ordered Ge0.75Si0.25(11-20) slab in P3m1, #156, H-capped slab of thickness 5.9 Å by LDA → electron affinity 2.79 eV
PtNi2, (001) slab, t_film ≈ 12 Å, surface ∥ parent {110}_cubic by r²SCAN → electronic density of states near the Fermi level (within about 0.2 eV) 1.172 states/eV per atom, spin polarisation of the electronic states near the Fermi level -72.52 %, largest local spin magnetic moment μ_spin 1.074 Bohr magnetons